First-principles data

| Compound | Space group | Case | Method | Remark | Average electron effective mass [m₀] | lab value |
|---|---|---|---|---|---|---|
| LiAgAl₂Se₄ | I-42m | - | DFT-r2SCAN | - | 0.22 | - |
| WMoS₃Se | - | 2D sheet, +2% in-plane uniaxial strain perpendicular to the shortest lattice vector | DFT-PBEsol | - | 0.40 | - |
| Pb₄SnSe₂Te₃ | R-3m | - | optPBE-vdW | doubtful | 0.17 | - |
| Ag₂CdZn₃Ga₂S₈ | P1 | under uniaxial strain of +1.5% in the [010] direction | DFT-PBEsol | - | 0.15 | - |
| Na2SrSe2 | P-3m1 | - | GLLB-SC | - | 0.28 | - |
| C6H18SSi2 | C2/c | - | EV93 | - | 0.59 | - |
| Ruddlesden-Popper strontium orthostannate | I4/mmm | at a pressure of 1.5 GPa | LAK | - | 0.37 | - |
| InTaO4 | Cmc21 | - | DFT-PBEsol | - | 0.46 | - |
| MgMnSe₂ | P-4m2 | biaxial ε∥ = +2%, (001) plane | mTASK | doubtful: the cells may be in different spin or electronic states, so their differences needn't come from the stated change | 0.22 | - |
| K₂TlPO₄ | Imm2 | +1.5% (001) biaxial strain, out-of-plane dimension fixed | HLE17 | - | 1.07 | - |
| Tl2SCl4Br2 | I4/mmm | - | GLLB-SC | - | 0.66 | - |
| GaAl₅P₅As | P3m1 | biaxial ε∥ = -2.4%, (0001) plane | DFT-r2SCAN | - | 0.32 | - |
| GeO2 | Pbca | - | DFT-PBEsol | - | 0.23 | - |
| Na3Cu3P2Se2S6 | P1 | - | optB88-vdW | - | 0.31 | - |
| Li₂Bi₂O₂SSe | P4mm | - | r2SCAN+D3(BJ) | - | 0.28 | - |
| BaRuO₄ | I4₁/a | - | MS1 | not the ground state | 1.95 | - |
| α-Bi2SeO5 | Aem2 | +1.8% shear strain between [001] and [100] | HSE06+D3(BJ) | doubtful | 0.65 | - |
| CF₂OS | P2₁/c | -2.25% (010) biaxial strain, out-of-plane dimension fixed | r2SCAN+D3(BJ) | - | 3.24 | - |
| Al6BAs7 | R3m | +1.5% biaxial strain in the (0001) plane | DFT-r2SCAN | - | 0.11 | - |
| chalcopyrite CuAlSe2 | I-42d | -1% uniaxial strain along [001] | DFT-PBEsol | - | 0.11 | - |
| Ta₂Te₈ICl | C2 | - | r2SCAN+D3(BJ) | - | 0.83 | - |
| Cd₂HgZnS₄ | Pm | +3% (001) biaxial strain, out-of-plane dimension fixed | DFT (LDA) | - | 0.09 | - |
| carbon | C2/m | under uniaxial strain of -0.5% in the [100] direction | vdW-DF2 | - | 0.47 | unstrained C (diamond, Fd-3m): electron mass = 0.386 m_e (single crystal, conductivity, time-resolved cyclotron resonance) |
| GdCuSTe | R-3m | - | DFT-PBEsol | doubtful | 7.46 | - |